Computed values

| Compound | Symmetry | Case | Functional | Remark | Result |
|---|---|---|---|---|---|
| quartz (SiO2) | P3_221 | O_i–H_i pair, charge 0, spin 1/2, about C1 symmetry | r2SCAN on HSE06 geometries | - | total net spin on hydrogen atoms 0.01 electrons; total net spin on oxygen atoms 1.00 electrons; total net spin on silicon atoms -0.01 electrons |
| wurtzite ZnO | - | H_i–Vac_Zn pair, charge +1, spin 1, about Cs symmetry | PBEsol on HSE06 geometries | - | total net spin on hydrogen atoms 0.00 electrons; total net spin on oxygen atoms 1.70 electrons; total net spin on zinc atoms 0.31 electrons |
| β-Si3N4 | P63/m | P on Si's site next to interstitial H, charge +1, spin 1/2, about C1 symmetry | DFT-HSE06 | this charge is never the stable one | total net spin on hydrogen atoms 0.82 electrons; total net spin on nitrogen atoms 0.18 electrons; total net spin on phosphorus atoms 0.00 electrons; total net spin on silicon atoms 0.00 electrons |
| Si2N2O | Cmc21 | N on O's site next to interstitial H, charge -1, spin 1/2, about Cs symmetry | DD-PBE0 on HSE06 geometries | this charge is never the stable one | total net spin on hydrogen atoms 0.08 electrons; total net spin on nitrogen atoms 0.29 electrons; total net spin on oxygen atoms 0.09 electrons; total net spin on silicon atoms 0.53 electrons |
| hexagonal La2O3 | - | H_i–Vac_O pair, charge -2, spin 3/2, on the O site with 4 La at a mean 2.39 Å, about C3v symmetry | PBEsol on HSE06 geometries | the ground state is unsure | total net spin on hydrogen atoms 0.29 electrons; total net spin on lanthanum atoms 1.78 electrons; total net spin on oxygen atoms 0.93 electrons |
| baddeleyite-type HfO2 | - | N_i–H_i pair, charge -1, spin 1/2, about C1 symmetry | PBEsol on HSE06 geometries | this charge is never the stable one | total net spin on hydrogen atoms 0.02 electrons; total net spin on hafnium atoms 0.04 electrons; total net spin on nitrogen atoms 0.50 electrons; total net spin on oxygen atoms 0.44 electrons |
| m-ZrO2 | - | H_i, charge 0, spin 1/2, about C1 symmetry | PBEsol on HSE06 geometries | this charge is never the stable one | total net spin on hydrogen atoms 0.01 electrons; total net spin on oxygen atoms 0.31 electrons; total net spin on zirconium atoms 0.68 electrons |
| zircon-type HfSiO4 | - | H_i–Vac_O pair, charge 0, spin 1/2, about Cs symmetry | DD-PBE0 on HSE06 geometries | this charge is never the stable one | total net spin on hydrogen atoms 0.21 electrons; total net spin on hafnium atoms 0.51 electrons; total net spin on oxygen atoms 0.20 electrons; total net spin on silicon atoms 0.08 electrons |
| ordered Hf0.5Zr0.5O2 | Pc | H_i–Vac_O pair, polar orthorhombic phase, Hf and Zr in alternate (001) planes, charge -2, spin 1/2, on the O site with 1 Hf and 2 Zr at a mean 2.11 Å, about C1 symmetry | PBEsol on HSE06 geometries | - | total net spin on hydrogen atoms 0.11 electrons; total net spin on hafnium atoms 0.04 electrons; total net spin on oxygen atoms 0.23 electrons; total net spin on zirconium atoms 0.63 electrons |